DFT results

With HSEsol, we obtain for a sheet of ScGeBiTe4 (+1.5% biaxial strain in its plane) a calculated direct gap Eg,dir of 1.178 eV.
With HSE06@PBE, we obtain for Hf2GeSiO8 in I-4, No. 82 a calculated direct gap Eg,dir of 6.744 eV.
Calculations on YNbS4 in C2/c with r2SCAN meta-GGA yield a calculated direct gap Eg,dir of 0.753 eV.
Calculations on MgZnMo2O8 in P2, No. 3 with HSE06@PBE yield a calculated direct gap Eg,dir of 4.211 eV.
Calculations on WMoSSe3 in C2/m, No. 12 with r2SCAN+D3(BJ) yield a calculated direct gap Eg,dir of 1.445 eV.
With TASK, we obtain for K4Pt2Te3Se in Cm a calculated direct gap Eg,dir of 1.865 eV.
Calculations on LiLa2AuO2S2 in P-4m2, No. 115 with GW (G0W0 from HSE06) yield a calculated direct gap Eg,dir of 2.828 eV.
Calculations on C6H4Br2O2S in Pc, No. 7 (+2% biaxial strain in (001), no Poisson relaxation) with HSE06+D3(BJ) yield a calculated direct gap Eg,dir of 4.239 eV and a directionally averaged hole effective mass (harmonic mean) of 5.770 mₑ.